* Cu2 Ga1 In1 O4 (P-3m1, trigonal), neutral vacant gallium site (VGa), supercell of 32 atoms: LDA total spin moment per cell 3 μB, largest local magnetic moment (spin contribution) 0.271 μB
* Cr1 Se4 W1 (P-6m2, hexagonal), neutral vacant chromium site (VCr), supercell of 24 atoms: LDA (remark: doubtful: the moment doesn't fit the electron count, so bands are partly filled on this k-mesh) total spin moment per cell 2.932 μB, largest local magnetic moment (spin contribution) 0.972 μB